Q: What does r2SCAN give for the (110) surface of Sr2NiScPO3 in P4/nmm (ending in half a plane of NiO2 over Sr2ScPO)?
A: The outer atoms move out from slab middle (Ni) is -0.47 Å and the outer atoms move out from slab middle (O) is -0.32 Å.

Task: estimate the r2SCAN+rVV10 with HSE06 band edges result for the point defect Hᵢ in tetragonal AgInGeTe₄ in I4̄.
Answer: zero phonon line (electron capture at charge 0) 0.92 eV and relaxation energy (electron capture at charge 0) 0.61 eV

Q: What does HSE06 give for interstitial Si in Ca4SiN4 in P21/c (remark: further charges may be stable)?
A: The transition level above valence band (+1/-1) is 1.92 eV, the transition level below conduction band (+1/-1) is 0.54 eV, the transition level above valence band (-1/-2) is 2.46 eV and the transition level below conduction band (-1/-2) is 0.00 eV.

Q: What does r2SCAN+rVV10 with HSE06 band edges give for the point defect Vac_Ga in luzonite-type InGa₃As₄?
A: The unpaired electrons (charge +1) is 0.00, the unpaired electrons (charge -1) is 2, the unpaired electrons (charge -2) is 1 and the unpaired electrons (charge -3) is 0.00.

Q: What does r2SCAN with HSE06 band edges give for the point defect Vac_La in monoclinic La₂Ti₂SiO₉ in C2/m (Wyckoff site 4i, x = 0.11, y = 0, z = 0.69)?
A: The zero phonon line (electron capture at charge -2) is 2.58 eV, the relaxation energy (electron capture at charge -2) is 1.12 eV, the mean phonon energy (electron capture at charge -2) is 73 meV, the classical barrier to nonradiative capture (electron capture at charge -2) is 0.48 eV, the emission peak if radiative (electron capture at charge -2) is 1.46 eV and the emission width at 300 K (electron capture at charge -2) is 0.71 eV.

Q: What does r2SCAN+rVV10 with HSE06 band edges give for the point defect Hᵢ in trigonal MgCdSe₂ in P3m1 (under the most favorable growth conditions for the defect)?
A: The formation energy with Fermi level at valence band top (charge +1) is 0.41 eV, the formation energy with Fermi level at valence band top (charge 0) is 2.72 eV and the formation energy with Fermi level at valence band top (charge -1) is 3.62 eV.

Q: What does HSE06 give for the point defect N_Te in rhombohedral Sb₂TeSe₂ in R3m?
A: The transition level above valence band (0/-1) is 0.00 eV and the transition level below conduction band (0/-1) is 0.64 eV.

Q: What does r2SCAN with HSE06 band edges give for the point defect Vac_S in pyrite-type RuS₂?
A: The unpaired electrons (charge +2) is 0.00, the unpaired electrons (charge +1) is 1 and the unpaired electrons (charge 0) is 0.00.

Q: What does r2SCAN with HSE06 band edges give for the point defect Al_Mg in rhombohedral MgHgO₂ in R3̄m (reservoirs: phases into which the host would decompose) (remark: further charges may be stable)?
A: The formation energy with Fermi level in mid gap is 0.16 eV.

Task: estimate the r2SCAN result for orthorhombic BaSr₂ZnO₄ (130) in Cmcm (outermost layer a half-occupied layer of Zn, subsurface Ba).
Answer: surface energy 0.6 J/m²

Q: What does r2SCAN+rVV10 with HSE06 band edges give for the point defect Vac_C in triclinic C₇H₇NO₆Sr in P1̄ (Wyckoff site 2i, x = 0.18, y = 0.68, z = 0.91)?
A: The transition level above valence band (+1/0) is 1.55 eV and the transition level below conduction band (+1/0) is 3.21 eV.

Q: What does r2SCAN with HSE06 band edges give for C on O's site in 2H-CuAlO2 in P63/mmc?
A: The transition level above valence band (0/-1) is 1.88 eV, the transition level below conduction band (0/-1) is 1.62 eV, the transition level above valence band (-1/-2) is 2.64 eV and the transition level below conduction band (-1/-2) is 0.86 eV.

Q: What does HSE06 give for the Fᵢ–N_O pair in baddeleyite (ZrO₂) (remark: N_O–F_i(+6) can rearrange into a lower defect; the host may rearrange around N_O–F_i(+6); N_O–F_i(+6) may not be converged; N_O–F_i can rearrange into a lower defect)?
A: The net spin moment (charge +6) is 0 μB.

Q: What does r2SCAN with HSE06 band edges give for the point defect Li_Ca in triclinic CaGe₂O₅ in P1̄ (remark: further charges may be stable)?
A: The emission width at 300 K (electron capture at charge 0) is 0.70 eV.

Q: What does r2SCAN with HSE06 band edges give for the point defect Sn_Ga in tetragonal MgGa₂SiAs₄ in I4̄2m (under the most favorable growth conditions for the defect)?
A: The formation energy with Fermi level in mid gap is 0.20 eV.

Task: estimate the r2SCAN+U+rVV10 result for Tl2FeCl2F2 in C2/m.
Answer: sizes of spin moments (with spin-orbit coupling, Fe) 3.36 μB